First-principles data

## crystalline TaWN2/a-Al2O3 stack, with 7 O/nm² at the interface
r2SCAN with HSE06 band edges results
remark: a learned potential made the glass; doubtful
Schottky barrier Φp: 3.031 eV

## a-La0.7Sr0.3O1.35/GaN
r2SCAN with hybrid band edges results
remark: a learned potential made the glass
hole injection barrier: 0.038 eV

## crystalline Ta3Hf on amorphous Al2O3 with 4.5 O/nm² between them
r2SCAN with HSE06 band edges results
remark: a learned potential made the glass; doubtful
Schottky barrier Φp: 4.464 eV

## crystalline Ti3Pt/a-HfO2 stack, with 2 O/nm² at the interface
r2SCAN with HSE06 band edges results
remark: a learned potential made the glass; doubtful
Schottky barrier Φp: 4.33 eV